Calculated properties

Compound	Symmetry	Method	Result
HfMo6S14I4Br2Cl6	#12	r2SCAN+D4	weighted surface energy γ̄ (Wulff shape) 0.21 J m-2; surface area fraction of the dominant form on the equilibrium crystal shape 46 %; flatness of the equilibrium crystal habit 1.7; elongation of the equilibrium crystal shape 1.02; formation energy E_f of 5 nm NPs -0.862 eV/atom
Ti3Cu2ZnAl6	#123	r2SCAN+rVV10	shear modulus 88 GPa; elastic modulus 214 GPa
NaSb3O8	P21/c	r²SCAN	atomic volume 11.9 Å^3/atom
La2YAlO6	#36	r2SCAN+rVV10	total magnetic moment per atom 0.00 μB/atom